{"formula": "chalcopyrite-type CuPN2", "xc": "r²SCAN+D3(BJ)", "V/N [Å3/atom]": 9}
{"formula": "orthorhombic Al4P2AsSb", "sg": "No. 38", "case": "+1.5% biaxial strain in the (001) plane, other dimensions held", "xc": "DFT-r2SCAN", "mean nearest-neighbour (NN) spacing [Å]": 2.454, "shortest center-to-vertex distance in the As coordination polyhedron [Å]": 2.487, "longest As–neighbour distance in the first coordination sphere [Å]": 2.513}
{"formula": "tetragonal GaCu2Mg", "sg": "No. 123", "xc": "DFT-r2SCAN", "cell length a [Å]": 4.071, "unit-cell edge length c [Å]": 3.368, "density [g/cm^3]": 6.579, "mean nearest-neighbour (NN) spacing [Å]": 2.642, "shortest center-to-vertex distance in the Ga coordination polyhedron [Å]": 2.642, "longest Ga–neighbour distance in the first coordination sphere [Å]": 2.878}
{"formula": "rhombohedral Zn2HgMg2Te5", "sg": "No. 160", "xc": "DFT-r2SCAN", "mh* (harmonic average over directions) [m_e]": 0.264}